{"compound": "ordered Zr1.5Ti1.5Te2", "space_group": "No. 38", "method": "optB88-vdW", "remark": "doubtful: it includes the strain energy of another functional's geometry", "energy relative to the composition-weighted average of Zr3Te2 and Ti3Te2 in their I4/mmm forms [meV per atom]": 31.84}